Relaxed structures from a DFT study of the reaction HCOOH* → CHOH* + O* on Ir(111) precovered with 3.1 acac per nm²

They can include metastable forms and reference structures, such as a clean host or a free molecule. Learned potentials proposed many of the starting structures, and made any amorphous part.

A slab (C25H35Ir150O10), relaxed in rev-vdW-DF2 with the first 100 atoms held:
220
Lattice="13.643 0 0 -6.8215 11.8152 0 0 0 30" pbc="T T F"
Ir 1.364 0.788 6
Ir 4.093 0.788 6
Ir 6.821 0.788 6
Ir 9.55 0.788 6
Ir 12.279 0.788 6
Ir 0 3.151 6
Ir 2.729 3.151 6
Ir 5.457 3.151 6
Ir 8.186 3.151 6
Ir 10.914 3.151 6
Ir -1.364 5.514 6
Ir 1.364 5.514 6
Ir 4.093 5.514 6
Ir 6.822 5.514 6
Ir 9.55 5.514 6
Ir -2.729 7.877 6
Ir 0 7.877 6
Ir 2.729 7.877 6
Ir 5.457 7.877 6
Ir 8.186 7.877 6
Ir -4.093 10.24 6
Ir -1.364 10.24 6
Ir 1.364 10.24 6
Ir 4.093 10.24 6
Ir 6.822 10.24 6
Ir 0 0 8.228
Ir 2.729 0 8.228
Ir 5.457 0 8.228
Ir 8.186 0 8.228
Ir 10.914 0 8.228
Ir -1.364 2.363 8.228
Ir 1.364 2.363 8.228
Ir 4.093 2.363 8.228
Ir 6.822 2.363 8.228
Ir 9.55 2.363 8.228
Ir -2.729 4.726 8.228
Ir 0 4.726 8.228
Ir 2.729 4.726 8.228
Ir 5.457 4.726 8.228
Ir 8.186 4.726 8.228
Ir -4.093 7.089 8.228
Ir -1.364 7.089 8.228
Ir 1.364 7.089 8.228
Ir 4.093 7.089 8.228
Ir 6.821 7.089 8.228
Ir -5.457 9.452 8.228
Ir -2.729 9.452 8.228
Ir 0 9.452 8.228
Ir 2.729 9.452 8.228
Ir 5.457 9.452 8.228
Ir 0 1.575 10.456
Ir 2.729 1.575 10.456
Ir 5.457 1.575 10.456
Ir 8.186 1.575 10.456
Ir 10.914 1.575 10.456
Ir -1.364 3.938 10.456
Ir 1.364 3.938 10.456
Ir 4.093 3.938 10.456
Ir 6.822 3.938 10.456
Ir 9.55 3.938 10.456
Ir -2.729 6.301 10.456
Ir 0 6.301 10.456
Ir 2.729 6.301 10.456
Ir 5.457 6.301 10.456
Ir 8.186 6.301 10.456
Ir -4.093 8.665 10.456
Ir -1.364 8.665 10.456
Ir 1.364 8.665 10.456
Ir 4.093 8.665 10.456
Ir 6.821 8.665 10.456
Ir -5.457 11.027 10.456
Ir -2.729 11.027 10.456
Ir 0 11.027 10.456
Ir 2.729 11.027 10.456
Ir 5.457 11.027 10.456
Ir 1.364 0.788 12.684
Ir 4.093 0.788 12.684
Ir 6.821 0.788 12.684
Ir 9.55 0.788 12.684
Ir 12.279 0.788 12.684
Ir 0 3.151 12.684
Ir 2.729 3.151 12.684
Ir 5.457 3.151 12.684
Ir 8.186 3.151 12.684
Ir 10.914 3.151 12.684
Ir -1.364 5.514 12.684
Ir 1.364 5.514 12.684
Ir 4.093 5.514 12.684
Ir 6.822 5.514 12.684
Ir 9.55 5.514 12.684
Ir -2.729 7.877 12.684
Ir 0 7.877 12.684
Ir 2.729 7.877 12.684
Ir 5.457 7.877 12.684
Ir 8.186 7.877 12.684
Ir -4.093 10.24 12.684
Ir -1.364 10.24 12.684
Ir 1.364 10.24 12.684
Ir 4.093 10.24 12.684
Ir 6.822 10.24 12.684
Ir -0.001 0.015 14.91
Ir 8.191 0.001 14.888
Ir 10.94 0.013 14.911
Ir 1.36 2.356 14.924
Ir 4.095 2.353 14.87
Ir 6.82 2.37 14.881
Ir 9.57 2.385 14.915
Ir 0.008 4.725 14.902
Ir 2.727 4.725 14.904
Ir 5.457 4.741 14.902
Ir 8.179 4.737 14.898
Ir 1.374 7.085 14.925
Ir 4.088 7.099 14.947
Ir 6.81 7.086 14.893
Ir 9.534 7.088 14.929
Ir -2.731 9.443 14.908
Ir 0.002 9.439 14.944
Ir -5.461 9.46 14.883
Ir 2.729 9.454 14.899
Ir 5.444 9.461 14.909
Ir -4.079 11.807 14.876
Ir -1.353 11.786 14.93
Ir -1.35 2.385 14.952
Ir -2.731 4.748 14.974
Ir -1.365 7.092 14.955
Ir 8.168 1.584 17.014
Ir 4.125 3.871 17.042
Ir 6.804 8.668 17.043
Ir -5.427 11.036 17.039
Ir 2.77 1.534 17.067
Ir 5.449 1.565 17.078
Ir 10.911 1.569 17.108
Ir 1.426 3.894 17.138
Ir 9.535 3.909 17.106
Ir -1.37 3.969 17.113
Ir -2.772 6.344 17.133
Ir 2.735 6.286 17.099
Ir 5.439 6.298 17.111
Ir 1.358 8.611 17.1
Ir -4.16 8.688 17.11
Ir -1.321 8.687 17.106
Ir 5.472 10.995 17.104
Ir 0.03 11.058 17.12
Ir 2.735 11.059 17.065
Ir 0.017 1.556 17.184
Ir 6.808 3.903 17.166
Ir 0.008 6.242 17.169
Ir 8.132 6.301 17.154
Ir 4.053 8.71 17.23
Ir -2.743 10.99 17.238
O 8.955 3.661 19.045
C 7.673 4.165 19.103
O -1.144 4.434 19.078
C -0.053 5.299 19.128
O 1.765 8.601 19.07
O -1.454 9.143 19.072
C -2.599 9.93 19.146
C 2.789 10.748 19.122
O 11.037 1.762 19.211
C 1.205 4.389 19.181
C 7.819 5.728 19.187
O 2.914 6.038 19.17
O 5.542 6.41 19.217
O -2.92 6.668 19.224
C -3.798 8.938 19.151
C 2.983 9.216 19.181
O 5.814 10.929 19.219
O 0.409 11.209 19.237
C -0.222 1.396 19.314
H 3.648 11.241 19.594
C 2.383 5.037 19.72
H -4.657 9.371 19.686
C 6.58 11.786 19.74
H 0.606 1.875 19.85
C 12.116 1.932 19.825
H 0.962 3.512 19.79
H 8.715 5.901 19.794
C 6.656 6.338 19.799
C -3.35 7.683 19.818
C 1.545 11.216 19.768
H 6.842 2.406 20.025
H -0.916 7.029 20.127
C 6.888 3.488 20.218
H -1.667 11.579 20.176
H 5.859 3.87 20.273
C -0.124 6.294 20.276
H 3.921 7.657 20.329
C -2.545 10.932 20.289
H -3.447 11.556 20.284
H 0.815 6.858 20.351
C 3.763 8.737 20.392
H 4.729 9.253 20.456
H 3.289 3.51 20.891
H 1.477 0.075 21.04
C 2.976 4.561 21.013
H 7.464 10.293 21.009
C -6.316 11.382 20.979
H 8.97 0.955 21.06
C 12.009 2.486 21.218
H 11.212 3.241 21.236
H 7.396 3.653 21.189
H -0.31 5.745 21.221
C 6.723 6.864 21.206
H 7.162 7.877 21.171
C 1.645 11.791 21.152
H 3.844 5.169 21.294
C -3.321 7.626 21.321
H 3.171 8.958 21.303
H -2.47 10.407 21.261
H 7.473 0.121 21.593
H -0.687 2.929 21.551
H 5.721 6.949 21.644
H -3.302 6.585 21.67
H -2.389 8.118 21.651
H 2.219 4.588 21.813
H 7.374 6.24 21.834
H -4.16 8.175 21.766
H 2.27 11.156 21.797
H 11.739 1.671 21.915
H 6.743 11.682 21.869
